Calculated properties

DFT-PBEsol gives P migration by the vacancy mechanism in 4H-SiC (P63mc) (path: the lowest for long-range travel within one plane, on Si's site, paired with a vacancy of Si, charge -2) (remark: a rival form or path lies close; the supercell may bias an open shell's anisotropy; not checked against measurements) a ΔP<sub>min</sub>, lowest principal value of the transition-state elastic dipole tensor less the orientational average of the ground-state one (P > 0 for expansion) of -13.0 eV, an intermediate principal value of the saddle-point elastic dipole tensor relative to the orientation-averaged ground state (positive = expansive) of -1.8 eV and a largest eigenvalue of ΔP<sub>ij</sub> = P<sub>ij</sub>(saddle) − ⟨P<sub>ij</sub>(ground state)⟩ averaged over orientations (positive for lattice expansion) of 9.1 eV.
hybrid DFT (HSE06) predicts that diffusion of interstitial H in polar orthorhombic HfO<sub>2</sub> (Pca2<sub>1</sub>, #29) (path: the lowest for long-range travel along one line, charge +1) (remark: a rival form or path lies close; not checked against measurements) has a ΔP<sub>min</sub>, lowest principal value of the transition-state elastic dipole tensor less the orientational average of the ground-state one (P > 0 for expansion) of -1.9 eV, an intermediate principal value of the saddle-point elastic dipole tensor relative to the orientation-averaged ground state (positive = expansive) of -1.7 eV and a largest eigenvalue of ΔP<sub>ij</sub> = P<sub>ij</sub>(saddle) − ⟨P<sub>ij</sub>(ground state)⟩ averaged over orientations (positive for lattice expansion) of 5.3 eV.